Formula  Symmetry  Case  Method  Mean electron mass [electron masses]  measured
stishovite (SiO2)  P42/mnm  +6.75% shear strain between [001] and [110]  r2SCAN meta-GGA  0.42  SiO2 (amorphous): electron mass 0.5 m_e (film, tunnelling effective mass, thermally grown thin oxide, Fowler-Nordheim tunnelling)
Al1 Cu2 O4 Sc1  C2/m  -  r2SCAN meta-GGA  0.67  -